Simulation summary

According to r²SCAN, Ba2CaO6Se (Fm-3m) has a modulus of rigidity of 75.1 GPa, an elastic modulus of 187 GPa, a Poisson's ratio ν of 0.25, a mass density of 5.89 g/cc, a K of 123 GPa and a universal anisotropy index (5G_V/G_R + K_V/K_R − 6) of 0.00. According to r2SCAN+rVV10, intermetallic Sr6RhIr (C2/m) has a formation energy of -0.12 eV/atom. At the HSE06 level, BP2Ru3Sc3 (P-62m) shows a computed energy band gap of 0.00 eV. At the r2SCAN+U level, vanadium fluoride (V3F10) (Pmma) shows an average QTAIM atomic volume of V of 7.2 Å³ and an average QTAIM atomic volume of F of 13.2 Å³. At the r²SCAN level, Sc4HfIn5 (P4/mmm) shows a modulus of rigidity of 47.3 GPa, an elastic modulus of 118 GPa, a Poisson's ratio ν of 0.25, a mass density of 7.03 g/cc, a K of 78.6 GPa and a universal anisotropy index (5G_V/G_R + K_V/K_R − 6) of 0.45. According to r2SCAN+U, lead vanadium fluoride (PbVF6) (P-1) has a V_zz(Pb) of 8.49 ×10²¹ V/m², an EFG asymmetry parameter η at the Pb site of 0.98, a V_zz(V) of 10.4 ×10²¹ V/m², an EFG asymmetry parameter η at the V site of 0.29, a size of the V NMR quadrupolar coupling C_Q of 13.0 MHz and a max. NQR freq. (V) of 2.77 MHz. According to r²SCAN, MoFe2Pt (I-4m2) has a resistivity–mean free path product along the worst axis of 16.7 ×10⁻¹⁶ Ω m² and a degree of spin polarization of the current of -39 %. According to r2SCAN+rVV10 shifted to the HSE06 gap, AtCaCl (C2/m) has a long-wavelength limit of the optical refractive index n_∞ of 1.92, a high-frequency dielectric constant ε_∞ of 3.67, an optical constant n at 589 nm of 1.97, a long-wavelength Δn of 0.025, a birefringence (λ = 589 nm) of 0.031 and a V_d of 23. According to r²SCAN, intermetallic TiVGa2 (P4/mmm) has an interband part of Im ε(ω) at a photon energy of 0.5 eV of 41, an interband part of Im ε(ω) at a photon energy of 0.75 eV of 33, an interband part of Im ε(ω) at a photon energy of 1 eV of 35, an interband part of Im ε(ω) at a photon energy of 1.25 eV of 24, an interband part of Im ε(ω) at a photon energy of 1.5 eV of 22 and an interband part of Im ε(ω) at a photon energy of 2 eV of 18. According to r²SCAN, gold gallium sulfide (AuGaS2) (I-42d) has a closest Ga–S contact distance of 2.29 Å and a closest Au–S contact distance of 2.51 Å. At the r²SCAN level, intermetallic ScHfNi2 (Fm-3m) shows an interband part of Im ε(ω) at a photon energy of 0.5 eV of 24, an interband part of Im ε(ω) at a photon energy of 0.75 eV of 17, an interband part of Im ε(ω) at a photon energy of 1 eV of 16, an interband part of Im ε(ω) at a photon energy of 1.25 eV of 10, an interband part of Im ε(ω) at a photon energy of 1.5 eV of 6.3 and an interband part of Im ε(ω) at a photon energy of 2 eV of 8.7. At the r2SCAN shifted to the HSE06 gap level, Ge3O11Pb5 (P-6) shows an E_onset (direct absorption, α = 1/μm) of 3.46 eV, a computed energy difference ΔE (absorption onset minus band gap) of 0.07 eV, an E_onset (direct absorption, α = 10/μm) of 4.64 eV, an α_dir(589 nm) of 0.00 per μm and a theoretical maximum power conversion efficiency of a 0.5 μm thick solar cell from direct absorption of 1.0 %.